Computed values

When monoclinic ordered GeS₀.₁₂₅Se₀.₅Te₀.₃₇₅ (Pm, no. 6) (uniaxial [010] strain of +1.5%) is calculated with rev-vdW-DF2, the lattice constant a is 8.523 Å, the lattice constant b is 4.089 Å, the lattice constant c is 11.53 Å, the density is 5.420 g/cm³, the mean distance to the nearest neighbour is 2.614 Å and the shortest distance from Ge to its first shell of neighbours is 2.417 Å.
We ran GGA-PBE on Cs4SnS4 (P-43m) and found that its lattice constant a is 7.122 Å, its density is 3.579 g/cm³, its mean distance to the nearest neighbour is 2.929 Å, its shortest distance from S to its first shell of neighbours is 2.438 Å and its longest distance from S to its first shell of neighbours is 2.438 Å.
When monoclinic Fe₃Li₃O₈Sb (C2/m, no. 12) is calculated with PBE+U, the lattice constant a is 10.45 Å, the lattice constant b is 6.183 Å, the lattice constant c is 6.125 Å and the β of the conventional cell is 125.6 °.
When monoclinic LaNa₂O₄Y (C2/m, no. 12) (uniaxial [100] strain of -2%) is calculated with r²SCAN, the lattice constant a is 10.96 Å, the lattice constant b is 3.517 Å, the lattice constant c is 6.181 Å, the density is 4.771 g/cm³, the mean distance to the nearest neighbour is 2.351 Å and the shortest distance from La to its first shell of neighbours is 2.411 Å.
We ran GGA-PBEsol on tetragonal PbSeSnTe (P4/mmm, no. 123) (uniaxial [001] strain of +1.5%) and found that its lattice constant a is 4.380 Å, its lattice constant c is 6.325 Å, its density is 7.286 g/cm³, its mean distance to the nearest neighbour is 3.097 Å, its shortest distance from Pb to its first shell of neighbours is 3.097 Å and its longest distance from Pb to its first shell of neighbours is 3.163 Å.
We ran GGA-PBE on tetragonal Cr₂O₆RbY (P4/mmm, no. 123) (AFM stacking of FM (100) layers) and found that its lattice constant a is 3.898 Å, its lattice constant c is 7.396 Å, its density is 5.531 g/cm³ and its mean distance to the nearest neighbour is 2.049 Å.
When tetragonal F₈GdMn₂ (I-42m, no. 121) is calculated with PBE+U, the lattice constant a is 5.059 Å and the lattice constant c is 11.40 Å.
In experiments on CCaO3 (Pnma), a = 4.95 Å (oP20, on the paper's own axes) and the density is 2.95 g/cm³ (aragonite). We ran r²SCAN on orthorhombic CCaO₃ (Pnma, no. 62) and found that its lattice constant a is 6.602 Å, its lattice constant b is 8.517 Å, its lattice constant c is 4.442 Å, its density is 2.662 g/cm³, its mean distance to the nearest neighbour is 1.504 Å and its shortest distance from C to its first shell of neighbours is 1.283 Å.
We ran GGA-PBE on CoCuIn3 (P3m1) and found that its lattice constant a is 4.486 Å, its lattice constant c is 5.393 Å, its density is 8.251 g/cm³, its mean distance to the nearest neighbour is 2.658 Å, its shortest distance from In to its first shell of neighbours is 2.641 Å and its longest distance from In to its first shell of neighbours is 3.357 Å.
When orthorhombic Bi₂O₆PbRu (Pmm2, no. 25) (external pressure of 4 GPa) is calculated with r²SCAN, the lattice constant a is 3.922 Å, the lattice constant b is 7.142 Å, the lattice constant c is 5.463 Å, the density is 8.924 g/cm³, the mean distance to the nearest neighbour is 2.059 Å and the shortest distance from Ru to its first shell of neighbours is 1.814 Å.
When orthorhombic ordered Mg₀.₂Cd₀.₄Zn₀.₄Te (Imm2, no. 44) ((001) biaxial strain, ε = +1%) is calculated with GGA-PBEsol, the lattice constant a is 4.492 Å, the lattice constant b is 4.498 Å, the lattice constant c is 31.36 Å, the density is 5.336 g/cm³, the mean distance to the nearest neighbour is 2.713 Å and the shortest distance from Mg to its first shell of neighbours is 2.774 Å.
When cubic Mg₄N₄Re (P-43m, no. 215) is calculated with GGA-PBEsol, the lattice constant a is 4.818 Å, the density is 5.040 g/cm³ and the mean distance to the nearest neighbour is 2.065 Å.
When Gd2NiGa12 (P4/nbm) is calculated with PBE+U, the lattice constant a is 6.030 Å and the lattice constant c is 15.47 Å.
We ran GGA-PBEsol on orthorhombic BiO₆Pb₂Ta (Amm2, no. 38) ((001) biaxial strain, ε = -1%) and found that its lattice constant a is 7.986 Å, its lattice constant b is 6.267 Å, its lattice constant c is 6.635 Å, its density is 9.004 g/cm³, its mean distance to the nearest neighbour is 2.064 Å and its shortest distance from Ta to its first shell of neighbours is 1.848 Å.
When rhombohedral BiSbTe₃ (R3m, no. 160) is calculated with PBE+D3(BJ), the lattice constant a is 4.329 Å, the lattice constant c is 30.10 Å, the density is 7.277 g/cm³, the mean distance to the nearest neighbour is 3.062 Å, the shortest distance from Bi to its first shell of neighbours is 3.063 Å and the longest distance from Bi to its first shell of neighbours is 3.232 Å.
We ran r²SCAN on rhombohedral ordered Zr₀.₅Ti₀.₅N (R-3m, no. 166) and found that its lattice constant a is 3.133 Å, its lattice constant c is 15.27 Å, its density is 6.413 g/cm³ and its mean distance to the nearest neighbour is 2.189 Å.